Calculated properties

Formula	Symmetry	Case	Theory	Remark	Result
Be	P6<sub>3</sub>/mmc	stretched along [10-10], otherwise unconstrained	r²SCAN	-	d(Be–Be) (most elongated Be–Be bond, tensile strain ε = 27.5%) 2.737 Å
free-standing TiO<sub>2</sub>(001) (α-PbO<sub>2</sub>-type parent phase, Pbcn, No. 60, thickness of 6 cation layers)	-	4.5 × 5.5 × 4.9 Å cell setting, 2×1 lateral supercell, uptake of 3 H<sub>2</sub>O per 50 Å² of each surface	r2SCAN+rVV10	not checked against measurements	average bond length in cation layer 1 from the surface (averaged over both surfaces) 1.925 Å; average bond length in cation layer 2 from the surface (averaged over both surfaces) 1.938 Å; average bond length in cation layer 3 from the surface (averaged over both surfaces) 1.940 Å
thermal ALD of Ti5Si3 on Si/Ti-terminated Ti5Si3(0001) from TiCpCl3, then SiHCl3, then H2	-	doses: 10 Pa for 2 s then 100 Pa for 10 s then 100 Pa for 10 s, with 5 s purges	a mean-field microkinetic model on r2SCAN+rVV10//rev-vdW-DF2 (worse than guessing on published processes)	this model missed its lab check; the model has no sink for the precursor's carbon, so any that stays limits growth; some by-products' volatility is assumed; no growth of Ti5Si3; that may be false, as this functional puts deposition too far uphill	net Si deposition per ALD cycle at 200 °C 0.00 atoms/nm²; net Ti deposition per ALD cycle at 200 °C -0.0055 atoms/nm²
non-crystalline In–Ga–Zn oxide with [In]:[Ga]:[Zn] = 2:3:1	-	Ga atom (neighbours O at 1.80, 1.89 and 1.92 Å; H at 1.59 and 2.01 Å; nearest metal Ga at 2.91 Å; 1.59 Å from the defect) at an O vacancy holding two H (charge 0; as two H on metals; the missing O was bonded to 2 In and 1 Ga; nearest metals Ga at 1.8 Å, In at 2.1 Å, In at 2.5 Å, Ga at 3.0 Å and Zn at 3.0 Å)	HSE06 on r2SCAN geometries	such values missed their lab check; a learned potential made the glass	C_Q (e²qQ/h) of ⁷¹Ga 17.1 MHz; EFG asymmetry parameter η 0.75
AlAs	F-43m	perfect screw dislocation, Burgers vector 1/2⟨110⟩, line along ⟨110⟩, core structure: glide set, reconstructed with a double period, dipole array with cores 20 Å apart	r²SCAN	not checked against measurements	minimum Al-As bond length in the core 2.40 Å; largest Al–As bond distance in the core region 2.60 Å; d_As-As (core) 2.60 Å; d_Al-Al (core) 2.74 Å
Mn substituted for Co at the Σ3 (112)[1-10] STGB in cubic fluorite-type CoSi<sub>2</sub>	-	Γ = 1/1.04 atoms/nm²	RPBE	not checked against measurements; the fracture surfaces are metastable	free-surface minus interface segregation energy per solute atom (Rice-Wang, negative = embrittling), with the most stable site on either fracture surface -0.69 eV
the reactant complex of the gas-phase reaction Hf(CH3)2Cp2 + Si(OH)3(Si(OH)3) → Hf(Si(OH)3)(CH3)Cp2 + Si(OH)3(CH3)	-	singlet; second reactant: a molecular model of an oxygen vacancy, which is an Si-Si bond; surface modeled: silica	ωB97X-D3(BJ)	-	scissile Hf–C bond distance 2.27 Å; Mayer bond order of the reaction's scissile Hf–C bond 1.01; scissile Si–Si bond distance 2.32 Å; Mayer bond order of the Si-Si bond cleaved in the reaction 0.88; Hf-Si internuclear distance for the bond formed in going from reactants to products 5.05 Å; Mayer bond order for the hafnium–silicon bond established in the course of the reaction 0.00
perovskite SrZrO3 with 1 Bi for Sr and 1 K for Sr in 8 formula units	-	lowest arrangement found, stress-free, space group Pm, pseudocubic axes a ≤ b ≤ c, single domain at 0 K and fixed strain	LDA	not checked against measurements; functionals give different space groups; the cell is polar, so this may be a frozen ferroelectric's response	dielectric constant along a between fields of ±1 MV/cm 69.9; polarization change ΔP along a under an applied field of 1 MV/cm 6.10 μC/cm²; a-axis stored energy density U at 1 MV/cm 3.63 J/cm³
gaseous Si(NMe2)(OEt)	-	name: (dimethylamido)(ethoxo)silicon	binary-encounter-Bethe (BEB) theory on G0W0 levels//ωB97X-D3(BJ)	not checked against measurements	electron-impact ionisation rate coefficient for Maxwellian electrons at kT = 2 eV 6.4e-16 m³/s; electron-impact ionisation rate coefficient for Maxwellian electrons at kT = 3 eV 4.6e-15 m³/s; electron-impact ionisation rate coefficient for Maxwellian electrons at kT = 5 eV 2.7e-14 m³/s; electron-impact ionisation rate coefficient for Maxwellian electrons at kT = 10 eV 1.4e-13 m³/s
amorphous SiO<sub>2</sub> surface with 4.1 OH groups per nm²	-	gain peak (mostly the O-H stretch of hydrogen-bonded OH bonded to Si) in the infrared difference spectrum (after less before, reacting groups only, field normal to the surface, 20 cm-1 line width) of the step O-H* + O-HfI3* → (O)2HfI2* + HI (earlier: HfI4 binds at O-H and loses I as HI), lateral cell size 1.5 nm²	r2SCAN+rVV10	not checked against measurements; one small patch, and a learned potential made the glass; the product may have lower forms	IR intensity increase ΔI per cell, as one line of the same peak height 1.2 km/mol
a vacancy of O at the 180° domain wall on (010) in polar orthorhombic (Pca21) HfO2	-	with the tetragonal pattern kept and the polar layers in register, charge +1, defect at (0.25, 0.25, 0.25) of the non-polar parent's cell, 4-fold O site, one defect per 53 Å² of wall, wall moving with oxygen staying in its cation tetrahedron	r2SCAN+rVV10	not checked against measurements	domain-wall propagation barrier in the absence of the defect, at equal wall area 0.264 eV
amorphous In-Zn oxide (In:Zn = 1:5)	-	O atom (neighbours Zn at 1.88 Å (which has 4 O), Zn at 1.90 Å (4 O), Zn at 1.94 Å (4 O)), defect-free, quenched sample 6, 1 eV broadening, energy scale calibrated to ZnO's measured peak	LAK with a full core hole on r2SCAN geometries	such values missed their lab check; a learned potential made the glass	photon energy at which the O K-edge absorption cross section first reaches 0.25 Mb 531.40 eV; center of mass of the O K-edge XAS spectrum between 528 and 548 eV 538.43 eV; O K-edge NEXAFS peak position (1st of 3) 534.6 eV; O K-edge absorption peak energy (2nd of 3 peaks) 537.7 eV; photon energy at the 3rd of 3 O K-edge absorption maxima 540.2 eV
rutile SnO<sub>2</sub>	P4<sub>2</sub>/mnm	Co diffusing interstitially, path: the lowest for long-range travel along one line, charge +3	r²SCAN	a change of spin could lower the barrier; the supercell may bias an open shell's anisotropy; not checked against measurements	lowest principal value of the migration dipole tensor, P<sub>saddle</sub> − ⟨P<sub>ground</sub>⟩ with the ground state averaged over its orientations (positive when it dilates the lattice) 4.6 eV; second-largest eigenvalue of the migration dipole tensor P<sub>sad</sub> − ⟨P<sub>gs</sub>⟩, ground state averaged over its orientations, positive sign for dilation 5.2 eV; largest principal value of the saddle-point elastic dipole tensor relative to the orientationally averaged ground-state dipole tensor (positive for lattice expansion) 5.2 eV
low-density amorphous InGaZnO<sub>4</sub> (5.53 g/cm³)	-	O atom (of a hydroxyl; neighbours Ga at 2.03 Å (which has 5 O), In at 2.08 Å (4 O); H at 0.981 Å; 0.98 Å from the defect) at interstitial H (charge +1; as a hydroxyl; nearest metals Ga at 2.4 Å, In at 2.7 Å, Ga at 2.8 Å, Zn at 2.9 Å and In at 3.5 Å), broadening = 1 eV, energy calibrated to expt. ZnO peak	r2SCAN with a full core hole	not checked against measurements; a learned potential made the glass	X-ray absorption cross-section σ at O K-edge peak 1 of 3 0.32 Mb; absolute height of the 2nd of 3 peaks in the oxygen K-edge absorption spectrum 1.48 Mb; σ<sub>abs</sub> at the 3rd of 3 O K-edge peaks 0.47 Mb
ordered Hf<sub>0.5</sub>Zr<sub>0.5</sub>O<sub>2</sub>	Pc	H–Mg defect pair (H<sub>i</sub>–Mg<sub>Hf</sub>), polar orthorhombic phase, Hf and Zr in alternate (001) planes, charge 0, spin 1/2, about C1 symmetry, nucleus: O with 2 Zr at 2.05 to 2.14 Å and 1 Hf at 2.15 Å, 2.78 Å from the atom with the most spin	r2SCAN on HSE06 geometries	this charge is never the stable one; in a test radical the isotropic part was over 25% off the all-electron value	a<sub>iso</sub>(¹⁷O) -6.12 MHz; ¹⁷O dipolar hyperfine coupling T (A∥ = a<sub>iso</sub> + 2T) -4.66 MHz
product complex for the gas-phase protonolysis reaction CuCl + HBr → CuBr + HCl	-	singlet state	ωB97X-D3(BJ)	-	scissile Cu–Cl bond distance 2.24 Å; Mayer bond order of the reaction's scissile Cu–Cl bond 0.47; scissile H–Br bond distance 4.80 Å; Mayer bond order of the reaction's scissile H–Br bond 0.00; Cu-Br internuclear distance for the bond formed in going from reactants to products 2.21 Å; Mayer bond order for the copper–bromine bond established in the course of the reaction 0.93
non-crystalline In–Ga–Zn oxide with [In]:[Ga]:[Zn] = 1:1:2	-	O atom (bonded to 2 Ga and 2 Zn; 3.60 Å from the defect) at an O vacancy holding one H (charge +1; as H on metal; the missing O was bonded to 1 In and 2 Zn; nearest metals Zn at 1.9 Å, Zn at 1.9 Å, In at 2.8 Å, Ga at 3.2 Å and Ga at 3.4 Å)	r²SCAN	not checked against measurements; a learned potential made the glass; without the cell's charged background, about 0.2 eV higher per unit of positive charge; with the core hole its sign may differ	initial-state O 1s binding energy relative to the average for oxygen in the defect-free film 0.30 eV; ΔE<sub>B</sub>(O 1s, initial state) with respect to the same site in the defect-free cell -0.13 eV
amorphous HfO<sub>2</sub> film on amorphous InGaZn<sub>4</sub>O<sub>7</sub>	-	Ga atom (bonded to 3 O at 1.82 to 1.96 Å and 1 Zn at 2.40 Å; 2.0 Å from the defect's centre; 2.6 Å into the amorphous InGaZn4O7 from the interface) at an O vacancy (charge 0; 2.0 Å into the amorphous InGaZn4O7 from the interface) in a stack	HSE	one small model of the interface; includes a wider rearrangement of the stack; atoms move off their sites	ground-state IAO charge of Ga 0.33 e
a single Pd adatom at a close-packed step of Ta(110)	-	-	RPBE	-	energy at the lower step edge relative to the terrace -0.278 eV
TiAl<sub>3</sub>	I4/mmm	(001) surface plane, Al3Ti-type (D0_22), relaxed 1×1 slab of 17.1 Å, cut across a 2.14 Å interlayer spacing, Al outermost on one side, Ti and Al on the other, Ti+Al side, Al site 0.06 Å under the topmost atom	r²SCAN	r2SCAN probably overstates the clean faces' magnetism	atomic displacement along the outward surface normal from the bulk-truncated position -0.10 Å; lateral displacement relative to the bulk-terminated position 0.00 Å; Bader charge -0.49 e; d<sub>min</sub>(Al-Ti) 2.703 Å; atomic magnetic moment 0.00 Bohr magnetons
short-circuited RuO<sub>2</sub>(100)/Pca2_1-Hf<sub>0.5</sub>Zr<sub>0.5</sub>O<sub>2</sub>(001)/RuO<sub>2</sub>(100) heterostructure with each electrode terminated by its O plane	-	8 cation planes thick, ordered alloy, rutile RuO2 strained to fit the film, abrupt single-domain model, polarization counted from cubic fluorite, with 1/2 O removed and 1/2 N added for each outermost cation at its top interface	RPBE on r2SCAN+rVV10 geometries	not checked against measurements; an electrode reconstructed; sensitive to spin	difference in average electron barrier height of the two interfaces (polarization up minus down) 0.40 eV
h-BN	P6<sub>3</sub>/mmc	Mg–Mg defect pair (MgB–MgB), at the measured lattice, charge -1, spin 1/2, about C1 symmetry, nucleus: N with 3 B at 1.42 to 1.47 Å, 2.45 Å from the atom with the most spin	DD-PBE0 on HSE06 geometries	this charge is never the stable one	a<sub>iso</sub>(¹⁴N) 9.50 MHz; dipolar hyperfine coupling T of ¹⁴N (A∥ = A<sub>iso</sub> + 2T) 2.04 MHz; quadrupolar coupling constant C<sub>Q</sub> for nitrogen-14 0.44 MHz; net spin within the atom's Voronoi cell 0.029 electrons
GaN(10-10) with one NH<sub>2</sub> on each top Ga and one H on each top N, after 1.0 NH<sub>2</sub> per nm² are replaced by Cl	-	reaction NH2(surface) + 1/2 Cl2(g) → Cl(surface) + 1/2 N2(g) + H2(g), lateral cell area of 0.99 nm²	r2SCAN+rVV10	not checked against measurements	integral reaction energy at this coverage, averaged from zero coverage -1.12 eV
reaction AlH(CH3)2* → AlH(CH3)* + CH3* on Al-terminated θ-CuAl2(001) precovered with 3.8 (Cp) per nm²	-	simulation cell of 1.83 nm² in the surface plane	r2SCAN+rVV10//rev-vdW-DF2	the same calculation in rev-vdW-DF2 missed its lab check on clean surfaces' barriers; the barrier may be far too high, as the path may not begin at the reactant's lowest pose; the saddle has no imaginary mode on a rigid slab; the surface itself rearranges; the layer rearranges into a higher form than its reference, and a lower one may exist; the search may have missed a lower arrangement of the layer; it binds differently on the clean surface; the clean surface's cell may differ in width	change in transition-state energy from the clean surface, with both energies relative to the gas 1.99 eV